Simulation summary

With PBE+D3(BJ), we obtain for trigonal AlGaSeS (P3m1) (ε_biax = -1.2% in the (0001) plane) a wavenumber of the lowest-lying optical phonon at the Brillouin zone centre (negative if imaginary) of 21.28 1/cm, an average high-frequency dielectric constant of 6.784 and a n∞ (orientational average) of 2.604.

Calculations on trigonal Ge2Sc2Te5 (P-3m1) (+1.5% axial strain in the [0001] direction) with rev-vdW-DF2 yield a cell length a of 4.159 angstrom, a unit cell dimension c of 17.31 angstrom, a density of 5.591 g cm⁻³, a mean nearest-neighbour distance of 2.919 angstrom, a d_min(Te–first shell) of 2.844 angstrom and a longest Te–neighbour distance in the first coordination sphere of 3.071 angstrom.

With PET-OMat-S (machine-learned potential), we obtain for monoclinic Zn2Hg4Se3Te3 (Pm) (ε_biax = +3% in the (100) plane) an E_strain of 10.91 meV atom⁻¹ and a mean in-plane stress (negative in compression) of 1.821 GPa.

Calculations on tetragonal gallium bismuth selenide Ga2BiSe4 (P4/nnc) with MS2 (remark: doubtful: it includes the strain energy of another functional's geometry) yield a formation energy from the elements of -0.55 eV per atom.

Calculations on trigonal scandium indium gallium oxide ScInGa2O6 (P-3m1) with WC yield an electron effective mass m* of 0.30 m_0.

Calculations on orthorhombic intermetallic PtCu (Cmmm) with GGA-PBE yield a cell length a of 2.766 angstrom, a b lattice parameter of 4.635 angstrom, a unit cell dimension c of 4.437 angstrom, a density of 15.10 g cm⁻³, a mean nearest-neighbour distance of 2.614 angstrom and a min. NN distance for Pt of 2.614 angstrom. When PtCu (rhombohedral mineral, R-3m) is measured, the density is 15.63 g/cm³ (calculated from X-ray cell).

Calculations on trigonal Al3PAs2 (P3m1) (using the Ga3PAs2 cell parameters) with HSE yield a calculated energy gap of 2.20 eV.

Calculations on hexagonal Tl3Br2I (P-6m2) (+1% axial strain in the [0001] direction) with GGA-PBEsol yield a total (electronic + ionic) dielectric constant of 18.1.